Simulation summary

HSE06 on r²SCAN geometries predicts that a Ga atom (bonded to 5 O at 1.82 to 2.29 Å) in amorphous In-Ga-O with In:Ga = 1:2 (sample 3, generated by quenching, no defect introduced) (remark: such values missed their lab check; a learned potential made the glass; the sign means little, as η is near 1) has a quadrupole coupling C_Q of ⁷¹Ga of -24.3 MHz. r²SCAN gives a Ga atom (bonded to 5 O at 1.88 to 2.10 Å) in amorphous In-Ga-Zn oxide (In:Ga:Zn = 1:1:4) (defect-free, quenched sample 6) (remark: such values missed their lab check; a learned potential made the glass) a quadrupole coupling C_Q of ⁷¹Ga of -7.2 MHz and a field-gradient asymmetry η of 0.54. r²SCAN predicts that a Ga atom (bonded to 4 O; 2.74 Å from the defect) at an O vacancy (charge +2; the missing O was bonded to 2 Ga; nearest metals Ga at 2.7 Å, Ga at 2.7 Å, Ga at 2.9 Å, Ga at 2.9 Å and Ga at 3.4 Å) in amorphous In-Ga-O with In:Ga = 1:5 (remark: such values missed their lab check; a learned potential made the glass; includes a lasting rearrangement of the glass; the sign means little, as η is near 1) has a quadrupole coupling C_Q of ⁷¹Ga of -31.7 MHz and a field-gradient asymmetry η of 0.91. HSE06 on r²SCAN geometries gives a Ga atom (bonded to 4 O at 1.79 to 1.88 Å) in amorphous Ga-Zn-O with Ga:Zn = 1:1 (sample 7, generated by quenching, no defect introduced) (remark: such values missed their lab check; a learned potential made the glass) a quadrupole coupling C_Q of ⁷¹Ga of -19.5 MHz. r²SCAN gives a Ga atom (bonded to 4 O; to 5 O without the defect; 2.37 Å from the defect) at an O vacancy holding two H (charge +2; as one H on metal and a hydroxyl; the missing O was bonded to 3 In and 1 Ga; nearest metals In at 2.0 Å, In at 2.2 Å, Ga at 2.4 Å, In at 2.8 Å and In at 3.8 Å) in amorphous In-Ga-O with In:Ga = 1:1 (remark: such values missed their lab check; a learned potential made the glass) a quadrupole coupling C_Q of ⁷¹Ga of -31.3 MHz and a field-gradient asymmetry η of 0.87. LAK on r²SCAN geometries gives a Ga atom (bonded to 4 O; 2.32 Å from the defect) at interstitial H (charge -1; as a hydroxyl; nearest metals Ga at 2.3 Å, Zn at 2.5 Å, Zn at 2.8 Å, Ga at 2.9 Å and In at 2.9 Å) in amorphous phase of In-Ga-Zn-O with 2:3:1 cation stoichiometry (remark: such values missed their lab check; a learned potential made the glass; it may ionize in a larger cell; metals trap two of the electrons, and in HSE06 such forms are almost never as stable as charge +1) a quadrupole coupling C_Q of ⁷¹Ga of 11.7 MHz. LAK on r²SCAN geometries predicts that a Ga atom (with a share of the trapped electrons; neighbours O at 1.88, 1.92 and 1.93 Å; nearest metal Zn at 2.51 Å; 1.66 Å from the defect) at an O vacancy holding one H (charge -1; as H on metal; the missing O was bonded to 1 In, 1 Ga and 2 Zn; nearest metals Zn at 1.5 Å, Ga at 1.7 Å, Zn at 2.0 Å, In at 2.6 Å and Ga at 3.5 Å) in amorphous phase of In-Ga-Zn-O with 1:3:6 cation stoichiometry (remark: such values missed their lab check; a learned potential made the glass; metals trap two of the electrons, and in HSE06 such forms are almost never as stable as charge +1) has a quadrupole coupling C_Q of ⁷¹Ga of -22.1 MHz and a field-gradient asymmetry η of 0.78. HSE06 on r²SCAN geometries predicts that a Ga atom (bonded to 4 O at 1.83 to 1.91 Å) in amorphous Ga-Zn-O with Ga:Zn = 2:1 (sample 3, generated by quenching, no defect introduced) (remark: such values missed their lab check; a learned potential made the glass; the sign means little, as η is near 1) has a quadrupole coupling C_Q of ⁷¹Ga of -15.8 MHz. HSE06 on r²SCAN geometries predicts that a Ga atom (bonded to 4 O; to 5 O without the defect; 2.44 Å from the defect) at an O vacancy holding one H (charge +1; as H on metal; the missing O was bonded to 1 Ga and 2 Zn; nearest metals Zn at 1.7 Å, Zn at 1.9 Å, Ga at 2.4 Å, Zn at 2.8 Å and Zn at 2.8 Å) in amorphous Ga-Zn oxide (Ga:Zn = 1:5) (remark: such values missed their lab check; a learned potential made the glass) has a quadrupole coupling C_Q of ⁷¹Ga of 19.0 MHz. HSE06 on r²SCAN geometries gives a Ga atom (bonded to 4 O; 3.88 Å from the defect) at interstitial H (charge -1; as a hydroxyl; nearest metals Zn at 2.5 Å, Ga at 2.7 Å, In at 2.7 Å, Zn at 2.7 Å and In at 2.9 Å) in amorphous phase of In-Ga-Zn-O with 3:1:1 cation stoichiometry (remark: such values missed their lab check; a learned potential made the glass; it may ionize in a larger cell; metals trap two of the electrons, and in HSE06 such forms are almost never as stable as charge +1) a quadrupole coupling C_Q of ⁷¹Ga of -13.2 MHz. LAK on r²SCAN geometries predicts that a Ga atom (bonded to 4 O; to 5 O without the defect; 2.18 Å from the defect) at an O vacancy holding one H (charge +1; as H on metal; the missing O was bonded to 3 Ga; nearest metals Ga at 1.9 Å, Ga at 1.9 Å, Ga at 2.2 Å, Ga at 3.2 Å and Ga at 3.4 Å) in amorphous Ga2O3 (remark: such values missed their lab check; a learned potential made the glass) has a quadrupole coupling C_Q of ⁷¹Ga of 28.4 MHz. HSE06 on r²SCAN geometries predicts that a Ga atom (bonded to 5 O; 3.76 Å from the defect) at an O vacancy (charge +2; the missing O was bonded to 2 Ga and 1 Zn; nearest metals Ga at 2.0 Å, Ga at 2.3 Å, Ga at 2.6 Å, Zn at 2.7 Å and In at 3.4 Å) in amorphous phase of In-Ga-Zn-O with 1:4:1 cation stoichiometry (remark: such values missed their lab check; a learned potential made the glass; includes a lasting rearrangement of the glass) has a quadrupole coupling C_Q of ⁷¹Ga of 10.4 MHz. HSE06 on r²SCAN geometries gives a Ga atom (bonded to 4 O; 3.01 Å from the defect) at interstitial H (charge -1; as H on metal; nearest metals Ga at 1.6 Å, Ga at 2.1 Å, Ga at 2.5 Å, Ga at 3.0 Å and Ga at 3.7 Å) in amorphous Ga-Zn oxide (Ga:Zn = 5:1) (remark: such values missed their lab check; a learned potential made the glass; usually not the lowest form at this charge; includes a lasting rearrangement of the glass) a quadrupole coupling C_Q of ⁷¹Ga of 9.7 MHz. r²SCAN gives a Ga atom (bonded to 4 O at 1.82 to 2.00 Å) in amorphous In-Ga-O with In:Ga = 2:1 (sample 6, generated by quenching, no defect introduced) (remark: such values missed their lab check; a learned potential made the glass) a quadrupole coupling C_Q of ⁷¹Ga of -31.9 MHz and a field-gradient asymmetry η of 0.87. HSE06 on r²SCAN geometries predicts that a Ga atom (bonded to 4 O; 3.11 Å from the defect) at interstitial H (charge +1; as a hydroxyl; nearest metals Ga at 2.5 Å, In at 2.7 Å, Zn at 2.8 Å, Ga at 3.1 Å and In at 3.1 Å) in amorphous phase of In-Ga-Zn-O with 3:2:1 cation stoichiometry (remark: such values missed their lab check; a learned potential made the glass; includes a lasting rearrangement of the glass) has a quadrupole coupling C_Q of ⁷¹Ga of 20.4 MHz. HSE06 on r²SCAN geometries gives a Ga atom (bonded to 4 O; 3.75 Å from the defect) at an O vacancy holding one H (charge -1; as H on metal; the missing O was bonded to 2 Ga and 1 Zn; nearest metals Ga at 1.6 Å, Zn at 1.7 Å, Ga at 1.9 Å, Ga at 2.9 Å and Zn at 3.4 Å) in amorphous phase of In-Ga-Zn-O with 1:3:2 cation stoichiometry (remark: such values missed their lab check; a learned potential made the glass; it may ionize in a larger cell; metals trap two of the electrons, and in HSE06 such forms are almost never as stable as charge +1) a quadrupole coupling C_Q of ⁷¹Ga of 21.5 MHz.